First-principles data

Task: estimate the LAK with a full core hole on r²SCAN geometries result for an O atom (of a hydroxyl; neighbours Zn at 1.87 Å (which has 4 O), Zn at 1.93 Å (4 O); H at 0.989 Å; 0.99 Å from the defect) at interstitial H (charge +1; as a hydroxyl; nearest metals Zn at 2.4 Å, Zn at 2.5 Å, Zn at 2.7 Å, In at 3.1 Å and Ga at 3.4 Å) in amorphous InGaZnO4 of low density (5.53 g/cm³) (1 eV broadening, energy scale calibrated to ZnO's measured peak) (remark: not checked against measurements; a learned potential made the glass; includes a lasting rearrangement of the glass).
Answer: O K-edge σ_abs at peak 1 of 2 0.69 Mb and σ_abs at O K-edge peak 2 of 2 1.38 Mb